First-principles data

Formula & Case & Method & Remark & Enthalpy minus the summed enthalpies of the isolated reactants, all at 298 K [kJ/mol] \\
\hline
product complex of the gas-phase abstraction Co(acac)2 + O → Co(CH3C(O)CHC(CH2)O)(acac) + OH & sextet; acac: acetylacetonate & r²SCAN-D4//ωB97X-D3(BJ) & not checked against measurements & -242.1 \\
the reactant complex of the gas-phase insertion SnCl2 + SiF2 → Sn(SiClF2)Cl & singlet & ωB97M-V//ωB97X-D3(BJ) & not checked against measurements & -47.0 \\
reactant complex of the gas-phase abstraction Cu(P(CH3)3)Cp + CH3 → Cu(P(CH2)(CH3)2)Cp + CH4 & S = 1/2 & PBE0-D3(BJ)//ωB97X-D3(BJ) & not checked against measurements & -7.6 \\
the reactant complex of the gas-phase protolysis Zr(NH2)3Cl + NH3 → Zr(NH2)4 + HCl & singlet & PBE0-D3(BJ)//ωB97X-D3(BJ) & not checked against measurements & -56.2 \\
reactant complex (RC) of the protolysis WO(CH$_{3}$O)$_{3}$Cl(g) + CH$_{3}$OH(g) → WO(CH$_{3}$O)$_{4}$(g) + HCl(g) & multiplicity: singlet & ωB97M-V//ωB97X-D3(BJ) & not checked against measurements & -65.5 \\
entrance-channel complex of the gas-phase MoO$_{2}$Cl$_{2}$ + Ga(CH$_{3}$)$_{3}$ → MoO$_{2}$(CH$_{3}$)Cl + Ga(CH$_{3}$)$_{2}$Cl exchange reaction & multiplicity: singlet & r²SCAN-D4//ωB97X-D3(BJ) & not checked against measurements & -27.9 \\
the reactant complex of the gas-phase protolysis Ti(OH)Cl3 + H2O → Ti(OH)2Cl2 + HCl & singlet & r²SCAN-D4//ωB97X-D3(BJ) & not checked against measurements & -36.0 \\
product complex of the gas-phase reaction Mo(N(CH3)2)4 + SiH(NH2)3 → MoH(N(CH3)2)3 + Si(NH2)3(N(CH3)2) & singlet; second reactant: a molecular model of a hydride on nitride; surface modeled: silicon nitride & r²SCAN-D4//ωB97X-D3(BJ) & not checked against measurements & -16.8 \\
the product complex of the gas-phase ligand exchange PtCl2(CO)2 + Al(C2H5)3 → Pt(C2H5)Cl(CO)2 + Al(C2H5)2Cl & singlet & PW6B95-D3(BJ)//ωB97X-D3(BJ) & not checked against measurements; a run didn't converge & -201.6 \\
product adduct in the gas-phase ligand-exchange reaction of WHCl$_{4}$ with AlH$_{3}$ to give WH$_{2}$Cl$_{3}$ and AlH$_{2}$Cl & S = 1/2 & PBE0-D3(BJ)//ωB97X-D3(BJ) (ωB97X-V for some structures) & not checked against measurements; strong spin-orbit coupling is left out & -232.6 \\
product complex of the gas-phase abstraction Pt(MeCp)(CH3)3 + O → Pt(cyclo[C(CH2)CHCHCHCH])(CH3)3 + OH & triplet electronic state & PW6B95-D3(BJ)//ωB97X-D3(BJ) & not checked against measurements & -64.7 \\
reactant complex of the gas-phase ligand exchange Ir(acac)3 + AlH3 → IrH(acac)2 + AlH2(acac) & singlet; acac: acetylacetonate & PBE0-D3(BJ)//ωB97X-D3(BJ) & not checked against measurements & -86.6 \\